{"compound": "Hf4AuGaC2", "space_group": "P-6m2", "method": "r2SCAN meta-GGA", "real relative permittivity (n² − k²) at 633 nm": 2.0, "dielectric loss factor ε″ at 633 nm wavelength": 13}
{"compound": "ScCu₂As₂", "space_group": "P3̄m1, no. 164", "method": "r2SCAN meta-GGA", "elastic stiffness constant C11 [GPa]": 163, "elastic stiffness constant C12 [GPa]": 66.0, "elastic stiffness constant C13 [GPa]": 82.9, "elastic stiffness constant C33 [GPa]": 134, "elastic stiffness constant C44 [GPa]": 25.3, "elastic stiffness constant C14 [GPa]": 9.7}
{"compound": "AuClF2", "space_group": "Pnna", "method": "r2SCAN with spin–orbit coupling", "energy separation of the spin-split valence bands [meV]": 0.00, "linear-in-k valence-band spin-splitting parameter [eV Å]": 0.00, "conduction-band spin splitting [meV]": 0.00, "CB spin-splitting coefficient α [eV Å]": 0.00}
{"compound": "NbVGe₄", "space_group": "C2/m, no. 12", "method": "r2SCAN meta-GGA", "EFG Vzz (Nb) [×10²¹ V/m²]": -1.88, "EFG asymmetry (Nb)": 0.50, "magnitude of e²qQ/h at the Nb site [MHz]": 14.6, "maximum niobium nuclear quadrupole resonance (NQR) frequency [MHz]": 2.38, "EFG Vzz (V) [×10²¹ V/m²]": -1.38, "EFG asymmetry (V)": 0.96}
{"compound": "ZrV", "space_group": "P4/nmm, no. 129", "method": "r2SCAN meta-GGA", "unscreened Drude ħω_p [eV]": 3.30, "minimum unscreened ħω_p over polarizations [eV]": 3.09, "lowest plasmon energy ħω_pl [eV]": 9.57, "solar-weighted absorptance of an optically thick sample [%]": 43, "T_lum (film thickness 10 nm) [%]": 20, "spectral width of the hyperbolic regime [eV]": 0.00}
{"compound": "KBaAu₂H₆", "space_group": "C2/c, no. 15", "method": "r2SCAN meta-GGA", "number of electrons in occupied 1s states per H atom": 1.2, "centroid of the occupied H 1s PDOS (EF = 0) [eV]": -6.52}
{"compound": "MnCoRuSb", "space_group": "F-43m", "system": "121Sb Mössbauer spectrum", "method": "r2SCAN meta-GGA", "isomer shift (IS) at the Sb site relative to InSb [mm/s]": 3.88, "e²qQ for Sb [mm/s]": 0.00}
{"compound": "ScNiAl4", "space_group": "Cmcm", "method": "r2SCAN meta-GGA", "elastic stiffness constant C11 [GPa]": 191, "elastic stiffness constant C12 [GPa]": 48.2, "elastic stiffness constant C13 [GPa]": 85.7, "elastic stiffness constant C22 [GPa]": 224, "elastic stiffness constant C23 [GPa]": 70.8, "elastic stiffness constant C33 [GPa]": 144}